{"formula": "(10-10) wurtzite zinc oxide surface", "case": "8.5 Å thin film", "xc": "PBE", "E_surf [J m-2]": 0.83}
{"formula": "(001) trirutile lithium hexafluorotitanate surface", "case": "9.1 Å thin film", "xc": "SevenNet-l3i5 (machine-learned potential)", "E_surf [J m-2]": 0.24}
{"formula": "(100) In3PAsSb surface", "sg": "Imm2", "case": "6.5 Å thin film", "xc": "PET-OMAD-S (machine-learned potential)", "E_surf [J m-2]": 0.54}
{"formula": "tetragonal WSi2", "sg": "I4/mmm", "case": "(001) surface, 3.9 Å film", "xc": "PBE", "remark": "doubtful: it includes the strain energy of another functional's geometry", "E_surf [J m-2]": 2.42}
{"formula": "(110) CoAgAl2 surface", "sg": "P4/mmm", "case": "6.0 Å thin film", "xc": "PET-OMat-S (machine-learned potential)", "E_surf [J m-2]": 1.35}
{"formula": "Fe", "sg": "Fm-3m", "case": "(111) surface, 9.8 Å film", "xc": "r2SCAN", "remark": "doubtful", "E_surf [J m-2]": 2.99, "measured": "Fe (phase not stated): mean surface energy = 1.95 J/m² (solid-vapor surface)"}
{"formula": "(100) MoCoSi surface", "sg": "Pnma", "case": "12.1 Å thin film", "xc": "MACE-MPA-0 (machine-learned potential)", "E_surf [J m-2]": 3.20}
{"formula": "(11-20) hexagonal cesium magnesium chloride surface", "sg": "P6_3/mmc", "case": "11.2 Å thin film", "xc": "AM05", "remark": "doubtful: it includes the strain energy of another functional's geometry", "E_surf [J m-2]": 0.15}
{"formula": "(111) face-centered cubic ruthenium surface", "case": "6.5 Å thin film", "xc": "r2SCAN", "E_surf [J m-2]": 2.41}
{"formula": "(110) Ca2Ti2MnO8 surface", "sg": "C2/m", "case": "10.4 Å thin film", "xc": "PBEsol", "E_surf [J m-2]": 0.96}
{"formula": "(100) ordered Sc0.6In0.4N surface", "sg": "C2/m", "case": "18.6 Å thin film", "xc": "PET-OMat-S+D3(BJ) (machine-learned potential)", "E_surf [J m-2]": 3.14}
{"formula": "(11-20) ordered Hg0.5Zn0.5S surface", "sg": "P3m1", "case": "7.9 Å thin film", "xc": "revPBE", "remark": "doubtful: it includes the strain energy of another functional's geometry", "E_surf [J m-2]": 0.07}
{"formula": "(0001) C40 niobium disilicide surface", "case": "6.6 Å thin film", "xc": "PBE", "remark": "doubtful: it includes the strain energy of another functional's geometry", "E_surf [J m-2]": 2.25}
{"formula": "(110) ordered Hf0.5Zr0.5O2 surface", "sg": "I4_1/a", "case": "7.1 Å thin film", "xc": "PBEsol", "E_surf [J m-2]": 1.14}
{"formula": "(10-10) hexagonal close-packed palladium surface", "case": "9.6 Å thin film", "xc": "PBE", "E_surf [J m-2]": 1.29, "measured": "Pd (fcc, Fm-3m): mean surface energy = 2.1 J/m²"}
{"formula": "(001) rock-salt manganese(II) oxide surface", "sg": "Fm-3m", "case": "10.8 Å thin film", "xc": "rigid-ion Morse (force field)", "remark": "not the ground state", "E_surf [J m-2]": 0.96}
{"formula": "(100) zirconium silicate surface", "sg": "I-4m2", "case": "7.4 Å thin film", "xc": "PET-OMat-S (machine-learned potential)", "E_surf [J m-2]": 0.61}
{"formula": "(100) PdAu3 surface", "sg": "C2/m", "case": "14.1 Å thin film", "xc": "PET-MAD-S 1.6 (machine-learned potential)", "E_surf [J m-2]": 1.09}
{"formula": "(110) rock-salt potassium fluoride surface", "case": "16.9 Å thin film", "xc": "PBEsol", "E_surf [J m-2]": 0.43}
{"formula": "(110) PtAgCu2 surface", "sg": "Pmm2", "case": "6.6 Å thin film", "xc": "EAM (force field)", "E_surf [J m-2]": 1.60}
{"formula": "(100) AlB2N3 surface", "sg": "I-4m2", "case": "4.1 Å thin film", "xc": "PET-OMAD-S+D3(BJ) (machine-learned potential)", "E_surf [J m-2]": 2.89}
{"formula": "TaC", "sg": "P63mc", "case": "(10-10) surface, 8.8 Å film", "xc": "PET-OMat-S (machine-learned potential)", "E_surf [J m-2]": 1.84, "measured": "TaC (phase not stated): mean surface energy = 1.29 J/m² (1373 K)"}
{"formula": "(0001) α-quartz silica surface", "case": "16.4 Å thin film", "xc": "PBEsol+D3(BJ)", "remark": "doubtful: it includes the strain energy of another functional's geometry", "E_surf [J m-2]": 2.44, "measured": "SiO2 (quartz, P3121): mean surface energy = 0.78 J/m² (powder)"}
{"formula": "β-LiAl", "sg": "Fd-3m", "case": "(110) surface, 9.0 Å film", "xc": "PBE", "E_surf [J m-2]": 0.74}
{"formula": "(111) MnCo3 surface", "sg": "Pm-3m", "case": "7.9 Å thin film", "xc": "PBEsol", "remark": "doubtful", "E_surf [J m-2]": 2.86}
{"formula": "(100) ordered NbAs0.5P0.5 surface", "sg": "Imm2", "case": "6.7 Å thin film", "xc": "optB88-vdW", "remark": "doubtful: it includes the strain energy of another functional's geometry", "E_surf [J m-2]": 2.46}
{"formula": "(110) body-centered cubic tungsten surface", "case": "4.5 Å thin film", "xc": "SevenNet-l3i5 (machine-learned potential)", "E_surf [J m-2]": 3.37, "measured": "W (Im-3m): mean surface energy = 2.8 J/m² (solid-vapor surface)"}
{"formula": "TaCo3", "sg": "R-3m", "case": "(0001) surface, 16.4 Å film", "xc": "r2SCAN", "remark": "doubtful: it includes the strain energy of another functional's geometry", "E_surf [J m-2]": 2.21}
{"formula": "(111) fluorite-type nickel disilicide surface", "case": "6.3 Å thin film", "xc": "PET-OMat-S (machine-learned potential)", "E_surf [J m-2]": 1.14}
{"formula": "MnP-type NiSi", "sg": "Pnma", "case": "(001) surface, 11.2 Å film", "xc": "PBE", "E_surf [J m-2]": 1.90}
{"formula": "Sc4AlN5", "sg": "Immm", "case": "(010) surface, 4.4 Å film", "xc": "r2SCAN", "E_surf [J m-2]": 1.21}
{"formula": "(001) Th2S3-type titanium(III) oxide surface", "case": "8.2 Å thin film", "xc": "PET-OMAD-S (machine-learned potential)", "E_surf [J m-2]": 2.04}